Simulation summary

Ag₄PdNiSn₂ in Pm, +2% biaxial strain in the (001) plane, other dimensions held | PBEsol | electronic DOS in a window of about ±0.2 eV centered on the Fermi energy 0.430 states/eV per atom | total energy per atom referenced to zero strain 7.345 meV per atom | mean in-plane stress σ∥ (positive = tensile) 4.841 GPa
Ag₂PdSn in Pm | PBE | electronic DOS in a window of about ±0.2 eV centered on the Fermi energy 0.356 states/eV per atom
AuCu₂Cl₃ in Cmc2₁ | PBEsol+U | electron effective mass 0.35 m_0
Li2Fe3TeO8 in P63mc | PBEsol | net magnetic moment μ 0.89 μ_B/atom
GaAlO₃ in P2₁, +0.75% uniaxial strain along [100] | PET-MAD-S 1.6 (machine-learned potential) | atomic volume 13.8 Å³ per atom
InGa₂AlS₆ in R3 | SevenNet-l3i5 (machine-learned potential) | Hill-averaged shear modulus GH 20.24 GPa | isotropic Young's modulus in the Voigt–Reuss–Hill (VRH) scheme 56.14 GPa | elastic modulus C11 133.8 GPa | elastic modulus C12 79.45 GPa | elastic modulus C13 47.29 GPa | elastic modulus C33 130.8 GPa
Hf₂NTe in Pmm2 | MACE-MPA-0 (machine-learned potential) (remark: doubtful: it relaxed to a cell whose proportions differ from the given one's by over 8%) | atomic volume 17.8 Å³ per atom
Sn2GeSiO8 in Cmm2, -2.4% biaxial strain in the (010) plane | HSE06@PBE | calculated direct gap Eg,dir 3.851 eV
Ti₃MoAl₈ in Amm2, -1.5% uniaxial strain along [100] | MACE-MPA-0 (machine-learned potential) | total energy per atom referenced to zero strain 1.089 meV per atom | uniaxial stress σ (positive in tension) -1.475 GPa
Ruddlesden-Popper Sr₂HfO₄ in I4/mmm | LAK | calculated direct gap Eg,dir 4.648 eV
AgSe3 in Im-3m | PBE | theoretical density 6.614 g/cm^3 | average nearest-neighbor distance ⟨dNN⟩ 2.787 Å | a-axis length 5.573 Å | average distance from the Se site to its 6 nearest neighbors 2.787 Å
LiAuAgAl in F4̄3m | PET-OMat-S (machine-learned potential) | atomic volume 16.2 Å³ per atom
Na₂CuSbO₄ in P6̄m2 | PBE+D4 | calculated band-gap energy 0.00 eV
Te-I, -1% uniaxial strain along [1-100] | PBE+D3(BJ) | a-axis length 4.279 Å | c-axis lattice parameter 5.972 Å | theoretical density 6.668 g/cm^3 | average nearest-neighbor distance ⟨dNN⟩ 2.931 Å | minimum distance from Te to its nearest neighbors 2.931 Å | largest Te–ligand distance in the first coordination shell 2.933 Å [expt.: unstrained Te (A8, P3121): a = 4.45, c = 5.88 Å; unstrained Te (hexagonal (trigonal symmetry), P3121): density = 6.24 g/cm³ (298 K)]
HfZrTiN₃ in P6̄m2, +0.5% biaxial strain in the (0001) plane | LDA | electronic DOS in a window of about ±0.4 eV centered on the Fermi energy 0.297 states/eV per atom
SnZnO₂ in R3m | PBE | elastic modulus C11 97.91 GPa | elastic modulus C12 85.62 GPa | elastic modulus C13 40.48 GPa | elastic modulus C33 116.9 GPa | elastic modulus C44 -28.50 GPa